{"compound": "tetragonal LaIr2B2N", "space_group": "I4/mmm", "method": "r²SCAN", "DOS within ~0.4 eV of EF [states/eV per atom]": 0.173}
{"compound": "tetragonal MoRu4Al3", "space_group": "I4/mmm", "method": "PBEsol", "cell volume per atom [A^3/atom]": 14}
{"compound": "trigonal Ba2SrS3", "space_group": "P-3m1", "system": "(10-10) face, 7.6 Å thick film", "method": "HSEsol", "theoretical E_gap [eV]": 3.0}
{"compound": "tetragonal Pt9Sn2Bi", "space_group": "P4/mmm", "system": "neutral C_i center, cell size N_atoms = 24", "method": "optPBE-vdW", "DOS within ~0.4 eV of EF [states/eV per atom]": 0.510}
{"compound": "trigonal Ba3Ti2InO9", "space_group": "P-3m1", "system": "neutral B_i center, relative to the pure elements, supercell of 30 atoms", "method": "HSE06", "remark": "doubtful: it includes the strain energy of another functional's geometry", "ΔEf [eV]": -4.6}
{"compound": "orthorhombic V2Pt", "space_group": "Fmmm", "system": "(001) face, 11.7 Å thick film", "method": "LDA", "work function [eV]": 5.1}
{"compound": "triclinic Mg2Pt3Pd8", "space_group": "P-1", "system": "neutral Pt_Pd center (next to 2 Mg, 8 Pd and 2 Pt), relative to the pure elements, supercell of 26 atoms", "method": "r2SCAN+SOC", "remark": "doubtful: it includes the strain energy of another functional's geometry", "ΔEf [eV]": 0.0}
{"compound": "monoclinic HfSn4SSe9", "space_group": "Cm", "system": "nanosheet, 1L", "method": "r2SCAN+D3(BJ)", "theoretical smallest valence-to-conduction band gap at the same k-point [eV]": 1.029}